Within TPSS, orthorhombic HfWTi2O8 (space group C222) is found to have a density of states within about 0.4 eV of the Fermi level of 0.434 states/eV per atom, a spin polarisation near the Fermi level of 63.06 % and a largest spin moment on one atom of 0.718 μB.
rhombohedral MnCu (space group R-3m) was studied in PBEsol (remark: doubtful), where its density of states within about 0.2 eV of the Fermi level equals 1.175 states/eV per atom and its mean Fermi velocity equals 3.337 10⁵ m/s.